Calculated properties

When a surface O atom (bonded to H and Si, and to Ti of the adsorbate; 3.3 Å below the adsorbate-free surface's top heavy atom) beside intact adsorbed TiF4 on α-cristobalite SiO2(101) with 2.4 OSiMe3 and 2.4 OH per nm² (coverage 0.61 per nm²) is calculated with r2SCAN on r2SCAN+rVV10 geometries (remark: one of several forms of this termination), the Bader charge of O (ground state) is -1.46 e and the Bader charge of O (with the core hole, counting its charge) is -0.91 e. When an ordered monolayer of the thiol C6H5F9S (R-SH → RS* + H*, R = 1H,1H,2H,2H-perfluorohexyl, H* on a surface anion) on clean rutile SnO2 (110) surface (3.11 molecules per nm², 2 per cell) is calculated with rev-vdW-DF2 (remark: this kind of calculation missed its lab check; sensitive to the slab's thickness; such tilts were far too large), the mean tilt of the tails from the surface normal is 49 degrees. We ran r2SCAN molecular dynamics on one impact of a neutral 5 eV Cl atom on isolated graphene monolayer (incident along the normal, on a line that passes 1.10 Å from C at the top and 1.11 Å from C at the top, slab at 0 K) (remark: one trajectory, not a mean) and found that its greatest depth of the Cl (below the host's highest atom, negative above it) is -1.50 Å, its closest approach of the projectile to any C atom is 2.02 Å and its greatest recoil energy of any of the slab's C atoms is 0.44 eV. When an O atom (bonded to 2 Ga and 1 Zn; 3.09 Å from the defect) at an O vacancy (charge 0; the missing O was bonded to 2 In, 1 Ga and 1 Zn; nearest metals Zn at 1.6 Å, Ga at 1.7 Å, In at 2.4 Å, In at 2.6 Å and In at 3.5 Å) in amorphous indium gallium zinc oxide with an atomic ratio of In:Ga:Zn = 2:3:1 is calculated with r²SCAN (remark: not checked against measurements; a learned potential made the glass; with the core hole its sign may differ), the initial-state O 1s binding-energy shift (relative to its element's mean in the defect-free film) is -0.08 eV and the initial-state O 1s binding-energy shift (relative to the same atom without the defect) is -0.10 eV. When one Ta atom on free-standing monolayer 1H-MoSe2 with two neighbouring empty Se columns is calculated with RPBE on r2SCAN+rVV10 geometries (remark: not checked against measurements; leaving the opening costs more; at its deepest site the atom has taken the place of one Mo, which it pushed off), the barrier to pass through the sheet from its deepest site is 0.91 eV. We ran r²SCAN on Ag at the Σ5(001) twist GB in fcc Ir (substituting for Ir, 2.71 solute atoms per nm²) and found that its shortest Ag-Ir distance is 2.80 Å, its Bader charge of the Ag solute is 0.22 e and its expansion normal to the boundary, relative to the clean one is 0.04 Å. We ran ωB97M-V/SMD//B3LYP-D4 on the aqueous cleavage of the Si-Si bond of SiF2-Si on an edge of a ten-atom cage cut from silicon and capped with H, as on a (100) face (a cluster model of silicon) by water (helped by NH3) (3 further explicit waters, etchant at 1 mol/L, associative path) (remark: this method missed its lab check; the change with temperature is unreliable) and found that its Gibbs energy barrier at 80 °C (largest rise from the reactants or any minimum reached first) is 40.6 kJ/mol and its log10 of the Eyring rate per bond in s⁻¹ (80 °C, 1 mol/L of etchant) is 6.9. When a single Ge adatom on monolayer 1T-SnS2 is calculated with rev-vdW-DF2 (remark: not checked against measurements), the adsorption energy from the free atom (negative if bound) is -2.956 eV. We ran transition-state theory on r2SCAN+rVV10 on a single Hf atom adsorbed at the B step edge (triangular microfacet) of Cu(111) (remark: this method missed its lab check on barriers; the adatom is metastable, as it's lower once it enters or rearranges the surface) and found that its rate per path of hopping along the step's foot (25 °C) is 3.7e+08 s⁻¹, its rate per path of hopping along the step's foot (100 °C) is 1.9e+09 s⁻¹, its rate per path of hopping along the step's foot (250 °C) is 1.3e+10 s⁻¹ and its rate per path of hopping along the step's foot (400 °C) is 3.8e+10 s⁻¹. When O-deficient site (V_O) with added S close to the a-La2O3/a-SiO2 interface (0.5 Å into the amorphous La2O3 from interface 1) is calculated with HSE (remark: one site in one model; this method missed its lab check), the isotropic O-17 hyperfine coupling of the atom with the most spin (charge state +1) is -76.9 MHz. We ran PBEsol ΔSCF on r2SCAN+rVV10 geometries on an N atom (in C8H24N4Ta; bonded to 2 C and Ta; N-C 1.46 Å, N-Ta 1.99 Å) of the adsorbed product of the step Ta(NMe2)5 → Ta(NMe2)4* + NMe2* on bare (-111) surface of monoclinic HfO2 (coverage 0.76 per nm²) (remark: its lab check passed, but had no case like this; the product may have lower forms) and found that its core-level N 1s binding energy (from the vacuum level of the adsorbate-free surface, calibrated to one measured line) is 403.95 eV. We ran PBEsol ΔSCF on r2SCAN+rVV10 geometries on a C atom (bonded to H and 2 C; one of 3 alike) of intact adsorbed pyridine on amorphous Si3N4 (F: 4.3 nm⁻², NH: 4.3 nm⁻²) (coverage 0.86 per nm²) (remark: not checked against measurements; one small patch, and a learned potential made the glass; the surface is metastable, as it has a lower form; less sure, as electrons probably drifted into a level that the hole pulls down) and found that its core-level C 1s binding-energy shift (relative to C bonded to H and 2 C in gaseous pyridine, a mean over 3 such atoms) is 0.31 eV. We ran HSE06 ΔSCF on an In atom (bonded to 5 O at 2.07 to 2.37 Å and 1 N at 2.29 Å; bonded to the added N; 0.5 Å into the amorphous Al2O3 from the interface) at an O vacancy with added N (charge +5; 1.8 Å into the amorphous Al2O3 from the interface) in a stack of a-Al2O3/a-InGaZnO4 stack (remark: atoms' shifts narrowly missed their lab check; one small model of the interface; includes a wider rearrangement of the stack; an unsure alignment; atoms move off their sites) and found that its core-level In 3d binding-energy shift (relative to the same atom without the defect) is 1.29 eV. We ran HSE06-D3(BJ)//r2SCAN+rVV10 on the reaction SiH3CH3(g) → SiH3* + CH3* (dissociative adsorption; SiH3 goes to the Sn atom and CH3 to the Ge atom) at the two atoms of one dimer (bare Ge and bare Sn) on otherwise H-covered Ge(001) with a (2×1) reconstruction (2.56 nm² cell) (remark: not checked against measurements) and found that its adsorption energy before reaction (negative if bound) is -0.63 eV and its reaction energy (from the separated reactants to the product, at the best site found) is -1.41 eV. We ran r²SCAN on an O atom (bonded to 2 In and 3 Zn; to 2 In and 2 Zn without the defect; 2.53 Å from the defect) at interstitial H (charge -1; as H on metal; nearest metals Zn at 1.6 Å, Zn at 1.9 Å, In at 2.2 Å, Zn at 3.0 Å and In at 3.4 Å) in a-InZnO (In:Zn = 1:2) (remark: not checked against measurements; a learned potential made the glass; usually not the lowest form at this charge; without the cell's charged background, about 0.2 eV higher per unit of positive charge; with the core hole its sign may differ) and found that its initial-state O 1s binding-energy shift (relative to its element's mean in the defect-free film) is 0.02 eV and its initial-state O 1s binding-energy shift (relative to the same atom without the defect) is -0.03 eV. When adsorbed Si2H6 reacting with adsorbed Br to give adsorbed SiH3SiH2 plus adsorbed HBr on the Si-terminated (10-12) surface of TaSi2 precovered with 7.9 Br per nm² (1.53 nm² cell) is calculated with harmonic transition-state theory on r2SCAN+rVV10//rev-vdW-DF2 (remark: the same calculation in rev-vdW-DF2 missed its lab check on clean surfaces' barriers; the surface itself rearranges; an adsorbed state may be short-lived; the layer has a lower arrangement that the search missed; the barrier may be too high, as the path starts above the reactants' lowest state; the layer rearranges into a higher form than its reference, and a lower one may exist; may include a further rebuilding of the surface), the log10 of the backward rate constant in s⁻¹ (300 °C, per site at unit coverages) is 0.5. When the reaction CHC(CF3)O* + O* → CC(CF3)O* + OH* on Rh(100) is calculated with r2SCAN+rVV10//rev-vdW-DF2 (remark: not checked against measurements), the reaction energy (each species adsorbed separately) is 0.27 eV. We ran DLPNO-CCSD(T)/CBS//B3LYP-D4 plus ωB97M-V/SMD solvation with no outer waters on the aqueous equilibrium [Ge(C2O4)(OH)4]²⁻ + C2H2O4 ⇌ [Ge(C2O4)2(OH)2]²⁻ + 2 H2O (ligand, in any protonation state: oxalate) (remark: not checked against measurements, and ωB97M-V/SMD's mean absolute error on binding constants is 9.3 log units) and found that its log10 of the equilibrium constant at 25 °C is 17.8. When the etch step (*GeH)(*Si)2Si(OH) + HF(g) + H2O(g) → (*GeH)(*Si)SiF(OH) + *SiH + H2O(g) (HF breaking the Si-Si back bond, with H2O as the proton's relay) on Si0.5Ge0.5(100) with each Si–Ge dimer capped by OH at Si and H at Ge, alternating sides along the row (at the Si that starts bonded to O at 1.66, Si at 2.35, Si at 2.36 and Ge at 2.47 Å, whose 2.35 Å bond breaks, 1.22 nm² cell) is calculated with r2SCAN+rVV10 (remark: one random arrangement of the alloy), the zero-point correction to the co-adsorption energy of both molecules before reaction is 0.19 eV. We ran HSE06 on r2SCAN geometries on an In atom (neighbours O at 2.10, 2.16, 2.19 and 2.20 Å; nearest metal In at 3.16 Å; 1.99 Å from the defect) with the most spin in its sphere at an O vacancy with one H 2.6 Å away (charge 0; as H on metal; the missing O was bonded to 3 In; the metals nearest to the vacant site are In at 2.0 Å, In at 2.1 Å, In at 2.3 Å, Zn at 3.3 Å and Zn at 3.3 Å) in a-InZnO (In:Zn = 5:1) (remark: not checked against measurements; a learned potential made the glass; it may ionize in a larger cell; this method's Ga and In couplings were 30 to 70% too small in two measured radicals; the isotropic part lacks core polarization; this form is never the stable one in HSE06) and found that its isotropic ¹¹⁵In hyperfine coupling is 3666 MHz, its principal ¹¹⁵In hyperfine value (smallest in size) is 3589 MHz, its principal ¹¹⁵In hyperfine value (middle in size) is 3593 MHz and its principal ¹¹⁵In hyperfine value (largest in size) is 3818 MHz. When an O vacancy near the interface of SiO2 on the polar faces of 4H-SiC (model 3) (0.6 Å into the amorphous SiO2 from interface 2, the C face, (000-1), of 4H-SiC against SiO2, total charge 0, reaction: Si-C + H2O → Si-OH + H-C) is calculated with r2SCAN + harmonic transition-state theory (remark: one path at one site in one model; the bonds that change differ from those named; may include a change elsewhere in the stack; only H's modes are counted, with one too many at the saddle; no tunnelling; not checked against measurements), the kinetic isotope effect on the forward rate, hydrogen over deuterium (at 125 °C) is 2.0, the kinetic isotope effect on the forward rate, hydrogen over deuterium (at 400 °C) is 1.4, the kinetic isotope effect on the reverse rate, hydrogen over deuterium (at 125 °C) is 1.5 and the kinetic isotope effect on the reverse rate, hydrogen over deuterium (at 400 °C) is 1.3. We ran r2SCAN+rVV10//rev-vdW-DF2 on the reaction MoF6* + Si* → MoF5* + SiF* on Mo(111) (remark: the same calculation in rev-vdW-DF2 missed its lab check; the path may rise further; only an estimate, as no saddle converged; the top lies below the separated reactants or products) and found that its activation barrier from the separately adsorbed reactants is -0.01 eV. When the reaction SiH2Cl* → SiH2* + Cl* (decomposition of an adsorbed fragment; the group's Cl moves to a surface Si atom that is three or more bonds from its site, and its Si atom bonds to a surface Si atom that is two bonds from its site) at the two atoms of one dimer (Si-SiH2Cl and Si-Cl) on otherwise clean silicon(001)-2×1 with one carbon atom in the nearest like top site not bonded to the site (2.36 nm² cell) is calculated with r2SCAN+rVV10 (remark: not checked against measurements; a state with two lone dangling bonds may have a lower, spin-polarized form; the reference surface relaxed to a lower form), the reaction energy is -0.54 eV. We ran r2SCAN on PBEsol geometries on atomic site-swapping disorder in cubic AlNi3 (Pm-3m, no. 221) (long-range order parameter 0.90, where 1 is ordered and 0 random, begun with parallel moments) (remark: any ferromagnetism of this host is weak, and may not be real; this functional tends to overestimate metals' moments) and found that its mean size of an atom's magnetic moment is 0.24 μB and its largest size of an atom's magnetic moment is 0.90 μB. When the reactant complex of the gas-phase ligand exchange MoO2(acac)2 + Al(CH3)2Cl → MoO2(acac)Cl + Al(acac)(CH3)2 (singlet; acac: acetylacetonate) is calculated with r2SCAN-D4//ωB97X-D3(BJ) (ωB97X-V for some structures) (remark: not checked against measurements), the enthalpy at 298 K relative to the separated reactants is -138.0 kJ/mol. We ran PBEsol on HSE06 geometries on a complex of a missing Al atom and N on the O site (v_Al–N_O) in θ-Al2O3 (charge +3, spin 1/2, on the Al site with 4 O at a mean 1.77 Å and the O site with 3 Al at a mean 1.83 Å, about Cs symmetry, nucleus: O with 1 N at 1.34 Å and 3 Al at 2.15 to 2.17 Å, 1.34 Å from the atom with the most spin) and found that its isotropic ¹⁷O hyperfine coupling a is -27.3 MHz, its axial ¹⁷O hyperfine coupling b (A∥ = a + 2b) is -25.0 MHz, its quadrupole coupling eQVzz/h of ¹⁷O is -13.8 MHz and its net spin on the atom (in its Voronoi cell) is 0.133 electrons. When the decomposition of chemisorbed or physisorbed PF3 to surface-bound PF2 and F on Al/Ru-terminated RuAl(110) is calculated with r2SCAN+rVV10//rev-vdW-DF2 (remark: the same calculation in rev-vdW-DF2 missed its lab check; the slab's lower magnetic state isn't used), the activation barrier from the adsorbed reactant is 0.70 eV and the energy of the transition state relative to the gas-phase reactant is -1.72 eV. We ran PBEsol at r2SCAN's lattice on Li on Zn's site in zinc-blende ZnSe (F-43m) (charge -1, Td symmetry) and found that its mean distance from Li to 4 Se neighbours (for the defect's Li, 64-site cell, one k-point) is 2.474 Å. When an O atom (bonded to 3 Ga; 2.77 Å from the defect) (the higher in shift of 2 such) at an O vacancy holding one H (charge +1; as H on metal; the missing O was bonded to 2 Ga and 1 Zn; nearest metals Ga at 2.0 Å, Ga at 2.0 Å, Zn at 2.6 Å, Ga at 3.1 Å and Ga at 3.3 Å) in a-GaZnO (Ga:Zn = 5:1) is calculated with r²SCAN (remark: not checked against measurements; a learned potential made the glass; without the cell's charged background, about 0.2 eV higher per unit of positive charge; with the core hole its sign may differ), the initial-state O 1s binding-energy shift (relative to its element's mean in the defect-free film) is 0.79 eV and the initial-state O 1s binding-energy shift (relative to the same atom without the defect) is 0.39 eV. When Ge on Zr's site next to Ge on Zr's site in monoclinic ZrO2 (P21/c) (in its lowest form at each charge) is calculated with DD-r2SCAN (remark: the supercell may bias an open shell's anisotropy; not checked against measurements), the slope of the formation energy with tensile biaxial strain in the (001) plane (charge +1, Fermi level at the valence band top) is 465 meV/% and the slope of the formation energy with tensile strain under uniaxial stress along [100] (charge +1, Fermi level at the valence band top) is 74 meV/%. We ran HISS on Mg on Ga's site with added H near the interface of pseudomorphic Al0.25Ga0.75N on GaN(0001) (3.7 Å into the GaN from interface 1, the Ga face, (0001), of GaN against Al0.25Ga0.75N) (remark: one site in one model; shallow levels aren't counted) and found that its stable charge across the gap of GaN is 0.00 e. When the etch step (*Si)3SiCl + HF(g) → (*Si)2SiClF + *SiH (HF breaking the Si-Si back bond) on hydrogen-terminated silicon (111) with one Si-H bond per top-layer atom (1.15 nm² cell) is calculated with rev-vdW-DF2//r2SCAN+rVV10 (remark: r2SCAN+rVV10 missed its lab check on barriers; other bonds change too), the activation barrier (from the adsorbed state) is 1.89 eV, the transition-state energy (relative to the separated reactants) is 1.67 eV and the reverse barrier is 1.85 eV.